Computed values

[r²SCAN] Ti4Cr2Si5 [Ibam]: PDOS(E_F) of titanium 3d orbitals per eV per atom of Ti = 0.76, PDOS(E_F) of chromium 3d orbitals per eV per atom of Cr = 0.90, PDOS(E_F) of silicon 3p orbitals per eV per atom of Si = 0.088
[r²SCAN] La3OS2 [P-3m1]: PDOS(E_F) of lanthanum 5d orbitals per eV per atom of La = 0.68, PDOS(E_F) of lanthanum 4f orbitals per eV per atom of La = 0.18, PDOS(E_F) of oxygen 2p orbitals per eV per atom of O = 0.049, PDOS(E_F) of sulfur 3p orbitals per eV per atom of S = 0.061
[r²SCAN] Ca2Ge2Si [C2/m]: PDOS(E_F) of calcium 3d orbitals per eV per atom of Ca = 0.15, PDOS(E_F) of germanium 4s orbitals per eV per atom of Ge = 0.026, PDOS(E_F) of germanium 4p orbitals per eV per atom of Ge = 0.21, PDOS(E_F) of silicon 3p orbitals per eV per atom of Si = 0.19
[r²SCAN] Pt5CuZn4 [P4/mmm]: PDOS(E_F) of platinum 5d orbitals per eV per atom of Pt = 0.23, PDOS(E_F) of copper 3d orbitals per eV per atom of Cu = 0.21, PDOS(E_F) of zinc 3d orbitals per eV per atom of Zn = 0.009
[r²SCAN] Er2MgGe2 [P4/mbm]: PDOS(E_F) of erbium 5d orbitals per eV per atom of Er = 0.42, PDOS(E_F) of germanium 4s orbitals per eV per atom of Ge = 0.003, PDOS(E_F) of germanium 4p orbitals per eV per atom of Ge = 0.13
[r²SCAN] CeRuH5 [Immm]: PDOS(E_F) of cerium 5d orbitals per eV per atom of Ce = 0.036, PDOS(E_F) of cerium 4f orbitals per eV per atom of Ce = 2.95, PDOS(E_F) of ruthenium 4d orbitals per eV per atom of Ru = 0.32, PDOS(E_F) of hydrogen 1s orbitals per eV per atom of H = 0.007
[r²SCAN] Ba2IrCuGa6 [R-3m]: PDOS(E_F) of barium 5d orbitals per eV per atom of Ba = 0.33, PDOS(E_F) of iridium 5d orbitals per eV per atom of Ir = 0.63, PDOS(E_F) of copper 3d orbitals per eV per atom of Cu = 0.11, PDOS(E_F) of gallium 4s orbitals per eV per atom of Ga = 0.060, PDOS(E_F) of gallium 4p orbitals per eV per atom of Ga = 0.36
[r²SCAN] Ca2ZnGe3 [Pmm2]: PDOS(E_F) of calcium 3d orbitals per eV per atom of Ca = 0.33, PDOS(E_F) of zinc 3d orbitals per eV per atom of Zn = 0.007, PDOS(E_F) of germanium 4s orbitals per eV per atom of Ge = 0.047, PDOS(E_F) of germanium 4p orbitals per eV per atom of Ge = 0.20